Computed values

When a Ga atom (bonded to 6 O; 3.81 Å from the defect) at an O vacancy (charge +2; the missing O was bonded to 2 Ga; nearest metals Ga at 1.9 Å, Ga at 2.7 Å, Ga at 2.8 Å, In at 2.8 Å and Ga at 3.1 Å) in amorphous InGaO_x (In/Ga = 1/2) is calculated with r²SCAN (remark: such values missed their lab check; a learned potential made the glass), the ⁷¹Ga quadrupole coupling constant (C_Q) is -29.0 MHz and the EFG tensor asymmetry is 0.34.
We ran HSE06 on r²SCAN geometries on a Ga atom (bonded to 5 O; 3.82 Å from the defect) at interstitial H (charge -1; as a hydroxyl; nearest metals Ga at 2.4 Å, Ga at 2.4 Å, Ga at 2.5 Å, Ga at 3.0 Å and Ga at 3.2 Å) in Ga$_2$O$_3$ in the amorphous state (remark: such values missed their lab check; a learned potential made the glass; metals trap two of the electrons) and found that its ⁷¹Ga quadrupole coupling constant (C_Q) is 22.4 MHz.